Simulation summary

compound, space group, case, theory, remark, result
barium thallium oxide BaTl2O4, "Cmcm, No. 63", +0.5% uniaxial strain along [001], DFT (PBEsol), -, density of states within about 0.4 eV of the Fermi energy 0.234 states/eV per atom; total energy per atom referenced to zero strain 0.102 meV/atom; σ_uniaxial (tensile > 0) 0.470 GPa
Mn3CuPtNi7, Pmmm, -, DFT (PBEsol), -, density of states within about 0.4 eV of the Fermi energy 1.030 states/eV per atom; spin polarisation near the Fermi level 17.69 %; VRH shear modulus G 98.41 GPa; E_Hill 254.0 GPa; largest local spin magnetic moment μ_spin 3.241 μB; Poisson's ratio (Hill) 0.291
barium palladium oxide BaPd4O8, "R-3m, No. 166", -, DFT (PBEsol), -, density of states within about 0.4 eV of the Fermi energy 0.825 states/eV per atom
Sr-Ca-Ni-Sn compound SrCaNi8Sn4, "I422, No. 97", +0.8% biaxial strain in the (110) plane, DFT (PBEsol), -, density of states within about 0.4 eV of the Fermi energy 0.717 states/eV per atom; total energy per atom referenced to zero strain 0.780 meV/atom; mean in-plane stress σ∥ (positive = tensile) 1.026 GPa
Ruddlesden–Popper Sr3Ru2O7, "I4/mmm, No. 139", "-2.4% biaxial strain in the (001) plane, other dimensions held", DFT (r2SCAN), -, density of states within about 0.4 eV of the Fermi energy 0.248 states/eV per atom; spin polarisation near the Fermi level -73.60 %; largest local spin magnetic moment μ_spin 1.399 μB; total energy per atom referenced to zero strain 21.30 meV/atom; mean in-plane stress σ∥ (positive = tensile) -10.62 GPa
Y-Co-Ag-Au compound Y6Co4AgAu, "I4/mmm, No. 139", -, DFT (PBEsol), -, density of states within about 0.4 eV of the Fermi energy 0.670 states/eV per atom; spin polarisation near the Fermi level -3.99 %; VRH shear modulus G 37.41 GPa; E_Hill 98.69 GPa; elastic constant C11 133.5 GPa; elastic constant C12 68.48 GPa
Pt-Ga-Sn compound Pt2GaSn, "Fdd2, No. 43", -, DFT (PBEsol), -, density of states within about 0.4 eV of the Fermi energy 0.338 states/eV per atom; VRH shear modulus G 43.15 GPa; E_Hill 117.5 GPa; Poisson's ratio (Hill) 0.362; longitudinal acoustic velocity (polycrystalline average) 3.882 km/s; aggregate shear-wave velocity VS 1.806 km/s
Mn-Fe-Pd compound MnFe8Pd3, "Pmmm, No. 47", -, DFT (PBEsol), -, density of states within about 0.4 eV of the Fermi energy 0.929 states/eV per atom; spin polarisation near the Fermi level -44.42 %; VRH shear modulus G 67.13 GPa; E_Hill 180.1 GPa; largest local spin magnetic moment μ_spin 3.384 μB; Poisson's ratio (Hill) 0.341
Ta-Ru-Zn compound Ta8Ru3Zn, "P4/mmm, No. 123", -, WC, -, density of states within about 0.4 eV of the Fermi energy 0.759 states/eV per atom
In3TeSeS2, "P1, No. 1", -, DFT (PBEsol), -, density of states within about 0.4 eV of the Fermi energy 0.222 states/eV per atom; energy relative to the P-1 ordering with 80% unlike pairs 1.542 meV/atom
Zr2Nb2Ta4SiGe3, "I4mm, No. 107", +0.8% uniaxial strain along [001], DFT (r2SCAN), -, density of states within about 0.4 eV of the Fermi energy 0.398 states/eV per atom; total energy per atom referenced to zero strain 1.076 meV/atom; σ_uniaxial (tensile > 0) 2.551 GPa
SrPdIn3Ga, Cm, -, v2-sregTM, -, density of states within about 0.4 eV of the Fermi energy 0.388 states/eV per atom
V-Cu-Ni compound V12Cu3Ni, "I4/mmm, No. 139", on the lattice of Ti12Cu3Ni, hybrid DFT (HSE06), -, density of states within about 0.4 eV of the Fermi energy 0.925 states/eV per atom
bismuth tin phosphide Bi2Sn3P6, "R3m, No. 160", on the lattice of Bi2Sn3As6, vdW-DF-cx, -, density of states within about 0.4 eV of the Fermi energy 0.249 states/eV per atom
Mg-Ta-Pd-Ir compound Mg4Ta2Pd3Ir3, "P4/mmm, No. 123", -, rev-vdW-DF2, -, density of states within about 0.4 eV of the Fermi energy 0.540 states/eV per atom
Sr-Mg-Co-Ga compound SrMgCoGa2, "P4/mmm, No. 123", spins alternating (100) planes, DFT (r2SCAN), "doubtful: the average over energy may be far from the value at the Fermi level itself, and can even change the other way", density of states within about 0.4 eV of the Fermi energy 0.530 states/eV per atom